Calculated properties

formula, space group, case, method, remark, result
cubic In₄Co₄BiSb₃, No. 215, -, MACE-MPA-0 (machine-learned potential), -, atomic volume 20 Å³/atom
CrNi2PtN, P4/mmm, -, rev-vdW-DF2, doubtful: it includes the strain energy of another functional's geometry, mixing energy relative to Ni₃PtN and Cr₃PtN in the Pm3̄m structure -19.53 meV atom⁻¹
VIr2Zn, P4/mmm, -1% biaxial strain in the (001) plane, DFT-PBEsol, -, atomic volume 13 Å³/atom
Ag2Ni3Sn2, R-3m, -, MACE-MPA-0 (machine-learned potential), -, polycrystalline shear modulus in the Voigt-Reuss-Hill approximation 29.38 GPa; Young's modulus E in the Hill approximation 80.14 GPa; elastic constant C11 175.5 GPa; elastic constant C12 110.9 GPa; elastic constant C13 53.12 GPa; elastic constant C33 129.6 GPa